crystal & functional & remark & result \\
\hline
AgScO2 (01-12) (R-3m)/ScAlN2 (010) (Pmc2_1) [wurtzite (10-10)] stack & r2SCAN+rVV10 with HSE06 band edges & - & valence band offset of AgScO2 with respect to ScAlN2 -0.788 eV; conduction band offset of AgScO2 with respect to ScAlN2 -1.48 eV \\
NbO (100) (Pm-3m)/BiCuS2 (001) (Pnma) & r2SCAN+rVV10 & this method failed a lab check: work of separation & W_sep 2.44 J/m² \\